Au2AgIn (No. 119) by r2SCAN -> ΔHf -0.1 eV atom⁻¹
Sc4SnBiN2 (No. 187) by LDA (remark: doubtful: it includes the strain energy of another functional's geometry) -> ΔHf -1.5 eV atom⁻¹
Ti5Rh4Pd (No. 123) by r2SCAN+D3(BJ) -> ΔHf -0.8 eV atom⁻¹
Co3Cu4Al (No. 156) by PBEsol -> ΔHf 0.1 eV atom⁻¹
ordered Zn0.5Hg0.5Se0.25Te0.5S0.25 (No. 1) by SevenNet-l3i5+D3(BJ) (machine-learned potential) -> ΔHf -0.3 eV atom⁻¹
ordered Hf2.5Ti0.5MoN4 (No. 10) by SOGGA -> ΔHf -1.6 eV atom⁻¹
NbCrTe5 (P21/m) by PET-OMat-S (machine-learned potential) -> ΔHf -0.3 eV atom⁻¹
Ca2Pd2Cu (No. 71) by PET-OMAD-S (machine-learned potential) -> ΔHf -0.5 eV atom⁻¹